CdHg2S2Se (Cmc21), (010) surface, 7.3 Å film by GGA-PBEsol => surface energy 0.23 J/m2
orthorhombic intermetallic SrZn2Al5 (Immm, No. 71), (010) slab, 18.3 Å film by WC (remark: doubtful: it includes the strain energy of another functional's geometry) => surface energy 0.93 J/m2
trigonal GaBNP (P3m1, No. 156), (11-20) slab, 7.9 Å film by MS0 (remark: doubtful: it includes the strain energy of another functional's geometry) => surface energy 1.07 J/m2
tetragonal sodium magnesium tin selenide Na2MgSnSe4 (I-4, No. 82), (100) slab, 10.3 Å film by r²SCAN (remark: doubtful: the cells may differ in a second way, such as a distortion that only some of them made, so their differences needn't come from the stated change) => surface energy 0.40 J/m2
tetragonal magnesium copper phosphide MgCu4P2 (P4_2/mnm, No. 136), (001) slab, 7.4 Å film by HSEsol (remark: doubtful: it includes the strain energy of another functional's geometry) => surface energy 0.99 J/m2
tetragonal ordered In0.2Ga0.8Sb (I-4, No. 82), (100) slab, 19.6 Å film by HSE06 => surface energy 0.71 J/m2
tetragonal intermetallic LaCu2 (I4_1/amd, No. 141), (110) slab, 12.7 Å film by HSE06 (remark: doubtful: it includes the strain energy of another functional's geometry) => surface energy 0.94 J/m2
monoclinic mercury zinc telluride HgZn2Te3 (Cc, No. 9), (010) slab, 6.6 Å film by r²SCAN => surface energy 0.25 J/m2